Simulation summary

formula & symmetry & case & functional & remark & result \\
\hline
Cl on O's site in amorphous In-Zn oxide (In:Zn = 5:1) & - & mean over sites, Fermi level at the conduction band minimum, against ½Cl2 and ½O2 & DD-PBE0 & a learned potential made the glass; not checked against measurements; the sites that gave a value needn't be typical; some sites trap no further electrons; some of its traps are shallow in r2SCAN, and may ionise in a larger cell & E^f (q = -1) 3.56 eV \\
hydrogenated amorphous silicon, with 10% H (modelled as H12Si108) & - & reaction Si-H + HF → Si-F + H2 of one molecule with one Si-H bond, at one 1.5 Å bond picked as typical, with the attacked Si bonded to H at 1.50, Si at 2.35, Si at 2.36 and Si at 2.36 Å, and the leaving H to 1 Si & r2SCAN+rVV10 & barely checked against measurements; a learned potential made the glass; probably about 0.2 eV too low, to judge by coupled cluster on molecules & activation energy relative to the molecule's lowest-energy state next to the bond 1.57 eV \\
SiO₂ on the (0001) and (000-1) surfaces of 4H-SiC & - & Si atom (bonded to 3 O at 1.59 to 1.77 Å and 1 C at 1.87 Å; 2.5 Å from the defect's centre; 1.0 Å into the amorphous SiO2 from the interface at the C face (000-1) of 4H-SiC) at interstitial C (charge +2; 1.9 Å into the amorphous SiO2 from the interface at the C face (000-1) of 4H-SiC) in a stack & DFT-HSE06 & one small model of the interface & net charge on Si from ground-state IAO population analysis 1.61 e \\
cubic Rh & #225 & under a constant hydrostatic pressure of 8 GPa, in tension along [100], other stresses relaxed, stress and strain counted from the hydrostatic state & DFT-r2SCAN & run without spin, though a magnetic state lies lower at the highest stress; past the first instability in r2SCAN & volumetric strain at a tensile strain of 12.5% 5.6 %; volumetric strain at a tensile strain of 15% 6.6 %; volumetric strain at a tensile strain of 17.5% 7.6 %; volumetric strain at a tensile strain of 20% 8.6 %; volumetric strain at a tensile strain of 22.5% 9.8 %; volumetric strain at a tensile strain of 25% 11.1 % \\
monoclinic ordered Hf₀.₅Zr₀.₅O₂ & #7 & (F_O + F_O) complex, an ordered alloy, in its lowest form at each charge & DD-r2SCAN & the pair may not be bound; not checked against measurements & lowest principal elastic dipole moment at charge +2 and EF = Ev (positive sign: defect expands the lattice) -3.7 eV; intermediate principal value of the elastic dipole tensor (positive = expansive) for charge state +2, Fermi level at the VBM 3.2 eV; largest elastic dipole eigenvalue at charge +2, Fermi energy at the valence-band maximum (positive if the lattice expands) 5.0 eV \\
Al & Fm-3m & free-standing 1.15 nm thick (111) film, 5 atomic layers, 300 K, current along [10-1], by projection on atomic spheres & DFT-r2SCAN & - & relative contribution of atomic layer 1 from the top to the ballistic conductance 21.3 %; relative contribution of atomic layer 2 from the top to the ballistic conductance 19.3 %; relative contribution of atomic layer 3 from the top to the ballistic conductance 18.7 % \\
amorphous InGaZnO₄ & - & O atom (bonded to 2 In, 1 Ga and 1 Zn; 3.01 Å from the defect) at interstitial H (charge -1; as a hydroxyl; nearest metals Zn at 2.3 Å, Ga at 2.4 Å, Zn at 2.6 Å, Ga at 2.7 Å and Zn at 2.7 Å) & HSE06 on r2SCAN geometries & such values missed their lab check; a learned potential made the glass; the structure isn't a minimum in HSE06; it may ionize in a larger cell; metals trap two of the electrons, and in HSE06 such forms are almost never as stable as charge +1; includes a lasting rearrangement of the glass; the sign means little, as η is near 1 & C_Q (e²qQ/h) of ¹⁷O -1.75 MHz \\
O vacancy with added N near the amorphous Al₂O₃/amorphous InGaZnO₄ interface & - & 0.6 Å into the amorphous Al2O3 from interface 1 & DFT-HSE06 & one site in one model; a metastable level; the glass itself may hold the carrier; includes a wider rearrangement of the stack; its depth differs with its charge; this method missed its lab check & defect level (+2/+1) above EV of a-InGaZnO₄ 1.95 eV; defect level (+1/0) above EV of a-InGaZnO₄ 1.73 eV \\
the aqueous equilibrium [Cu(H2O)4]⁺ + C7H5N2⁻ ⇌ [Cu(C7H6N2)(OH)] + 3 H2O & - & ligand, in any protonation state: benzimidazole & PBE0-D3(BJ)/SMD//B3LYP-D4 with no outer waters & the same calculation in ωB97M-V/SMD missed its lab check; the method's mean absolute error on like measurements is 8.8 log units & base-10 logarithm of the binding constant K at 25 °C 18.0 \\
clean Cu(111) surface & - & As atom (bonded to 3 H, and to Cu of the surface) of intact adsorbed AsH3, coverage 1.14 per nm² & RPBE ΔSCF on r2SCAN+rVV10 geometries & its lab check passed, but had no case like this; its calibration, in a metal, may not carry over & EB(As 3d5/2) (EF = 0, calibrated to one experimental line) 42.68 eV \\
gaseous GaMe2(OAc) & - & name: (acetato)dimethylgallium & binary-encounter-Bethe (BEB) theory on Hartree-Fock orbitals with an ωB97M-V threshold & not checked against measurements & total electron-impact ionization cross section at 70 eV 15.0 Å²; total electron-impact ionization cross section at 100 eV 15.1 Å²; total electron-impact ionization cross section at 200 eV 12.5 Å²; total electron-impact ionization cross section at 500 eV 7.73 Å²; total electron-impact ionization cross section at 1000 eV 4.82 Å² \\
LuSi & Cmcm & (010) top surface, current along [001], single crystal with fully diffuse surfaces & r2SCAN + a Boltzmann size-effect model & not checked against measurements; its bulk resistivity comes from a calculation that missed its lab check & ρ_film (5 nm, 295 K) 13.9 μΩ cm; ρ_film (10 nm, 295 K) 11.6 μΩ cm; ρ_film (20 nm, 295 K) 10.4 μΩ cm \\